Simulation summary

[PET-MAD-S 1.6 (machine-learned potential)] Zr3Pd2Al (space group P4/mmm) (remark: doubtful: it relaxed to a cell whose proportions differ from the given one's by over 8%): volume = 18.6 A^3/atom
[HISS] NbMoCo5Al (space group Amm2) (remark: doubtful: the cell isn't fully relaxed): volume = 11.6 A^3/atom
[DFT-PBEsol] Rb2H2Te (space group C2/c): volume = 29.8 A^3/atom
[PET-MAD-S 1.6 (machine-learned potential)] Sc5Pd4Zn (space group P4/mmm): volume = 18.0 A^3/atom
[DFT-PBEsol] La2FeRhGe4 (space group Pm): volume = 19.4 A^3/atom
[DFT-PBEsol] LaBiO3 (space group Pnma): volume = 16.8 A^3/atom
[DFT-r2SCAN] Y3Ru4Bi (space group C2/m): volume = 19.1 A^3/atom
[DFT-PBEsol] Au4LiPd2 (space group Immm): volume = 15.7 A^3/atom